clean monoclinic HfO2(001) surface, F atom (bonded to C, and to Hf of the surface; F-C 1.43 Å, F-surface Hf 2.43 Å) of intact adsorbed hexafluorobutadiene, adsorbed at a surface density of 0.95 × 10¹⁴ per cm²
functional: r2SCAN on r2SCAN+rVV10 geometries
remark: the surface is metastable, as it has a lower form; at best metastable, as a reacted form is lower; a bond of the surface opens
net Bader charge of the fluorine atom in the ground state: -0.68 e
atoms-in-molecules (AIM) charge on F with the core vacancy present and its charge counted: 0.01 e
change in adsorbate Bader electron population from the ground state to the core-hole state (overestimates electron transfer): 0.16

gas-phase oxidative addition Pt(acac)2 + CH4 → PtH(acac)2(CH3), acac: acetylacetonate
functional: ωB97M-V//ωB97X-D3(BJ)
remark: this method missed its lab check on transition metals' reaction enthalpies
heat of reaction ΔH at 298 K: 66.6 kJ/mol
ΔG of reaction at 100 °C and 1 bar: 112.0 kJ/mol
ΔG of reaction at 200 °C and 1 bar: 124.7 kJ/mol
ΔG of reaction at 300 °C and 1 bar: 137.3 kJ/mol
ΔG of reaction at 400 °C and 1 bar: 149.7 kJ/mol

product complex of the gas-phase silylation Rh(EtCp)(cod) + SiH4 → Rh(SiH3)(cod) + EtCpH, singlet; EtCpH: 1-ethylcyclopentadiene, cod: 1,5-cyclooctadiene
functional: ωB97X-D3(BJ)
d(Rh–C) for the bond broken by the reaction: 2.15 Å
Mayer bond order of the reaction's scissile Rh–C bond: 2.23
d(H–Si) for the bond broken by the reaction: 2.75 Å
Mayer bond order of the reaction's scissile H–Si bond: 0.00
r(Rh–Si) for the bond made in the reaction: 2.38 Å
Mayer bond index of the Rh-Si bond that the reaction creates: 0.81

clean CoSi2(111) with the surface stacking sequence Si/Co/Si, C atom (in CH3; bonded to 3 H, and to Si of the surface) of reacted AlMeCl2 (split into AlCl2 (on Co) and CH3 (on Si)), adsorbed at a surface density of 0.91 × 10¹⁴ per cm²
functional: r2SCAN ΔSCF on r2SCAN+rVV10 geometries
remark: its lab check passed, but had no case like this; other products may be lower
binding energy of the C 1s photoemission line (zero at the Fermi level, calibrated using one measured line): 282.97 eV

reaction Ru(Me-amd)2(CO)2* → Ru(Me-amd)2(CO)* + CO* on Ru(0001) precovered with 5.7 CO per nm², 1.59 nm² cell, Me-amd: N,N'-dimethylacetamidinate
functional: RPBE//rev-vdW-DF2
remark: the clean surface was searched harder than the layer
change in transition-state energy from the clean surface, with both energies relative to the gas: 2.07 eV

a 3-layer stack of GaSe in AbbA CaaC AbbA stacking, sites lettered from the bottom, anions in capitals
functional: optB86b-vdW
remark: not checked against measurements; sensitive to the choice of valence shells
interlayer binding energy per interface: 18.70 meV/Å²

individual tantalum atom on otherwise adsorbate-free germanium (100) with rows of buckled dimers forming a p(2×2) structure
functional: HSE06//r2SCAN+rVV10
remark: the same calculation in r2SCAN+rVV10 missed its lab check on barriers; it lies within the top layers, so is no ordinary adatom; the program warned about an electronic state; assumes that the spin changes freely along the path
adatom migration barrier for hopping in the most favourable direction: 2.189 eV

dissociation of adsorbed CH2CH(CH2)O into adsorbed CH2CH(CH)O and H on Pt(111)
functional: rev-vdW-DF2
breaking C-H bond distance at the TS: 1.62 Å
magnitude of the TS imaginary frequency with the slab atoms held fixed: 793 cm⁻¹
Bader charge on the adsorbate in the transition state (net): -0.33 e
ZPE correction to the forward barrier: -0.15 eV

C diffusion along the coincidence interface of Cu(111) with Ti-terminated TiN(111), matched at 4:3 surface cells, rotated by 30°, TiN strained by -2.4% and -2.4%
functional: r2SCAN meta-GGA
remark: this method missed its lab check; an idealized interface
Q along [-101] (formation + migration): 0.97 eV
Q along [1-21] (formation + migration): 0.97 eV
activation energy in the easiest direction minus the bulk value: -0.19 eV
difference between grain-boundary and bulk activation energies plus segregation energy (lowest-barrier direction): -2.53 eV

pristine Rh(111), ordered monolayer of the carboxylic acid C12H22O2 (R-COOH → RCOO* + ½ H2, R = undec-10-enyl), packing density 4.02 molecules/nm², 1 per supercell
functional: BEEF-vdW on rev-vdW-DF2 geometries
remark: this kind of calculation missed its lab check; such changes were mostly too negative
overlayer-induced change in work function ΔW: -0.96 eV

unmodified GaN (10-10) surface, ordered monolayer of the alcohol C4H10O (R-OH → RO* + H*, R = butyl, H* on a surface anion), packing density 3.04 molecules/nm², 1 per supercell
functional: optB88-vdW on rev-vdW-DF2 geometries
remark: not checked against measurements
monolayer formation energy per molecule from the uncoated substrate and the vapor (negative values favorable): -3.04 eV

beta-silicon nitride, Si–Ti defect pair (Si_N–Ti_Si), global-minimum configuration found for each charge state
functional: HSE06 hybrid DFT
remark: a charge isn't stable at this strain; not checked against measurements
E_form(ε_biax = -2%) − E_form(ε_biax = 0), (001) plane, q = +1, E_F = E_V: 1159 meV